Task: estimate the DFT-r2SCAN result for aluminum phosphide (AlP) [F4̄3m, cubic] (shear plane (111), shear direction [11̄0], remaining stresses zero).
Answer: bond distance r_Al–P (bond with the largest elongation, shear strain 38.5%) 2.454 Å